Simulation summary

the aqueous reaction H2O2 + Ge(OH)3(SGeH3) → Ge(OH)3(OOH) + SH(GeH3) (undissociated molecules at 1 mol/L in pure water, no explicit solvent) was studied in LC-ωPBE-D3(BJ)/SMD//B3LYP-D4 (remark: checked against only a few measurements), where its reaction Gibbs energy ΔrG at 25 °C equals 27.5 kJ/mol.

the reaction WCl5(g) + 3/2 Si3H8(g) → WSi2(s) + 5/2 SiCl2(g) + 6 H2(g) was studied in ωB97M(2) with measured sublimation enthalpies and rev-vdW-DF2's formation energy of the solid (remark: the same calculation in ωB97M-V missed its lab check), where its 298 K reaction enthalpy equals -1.68 eV.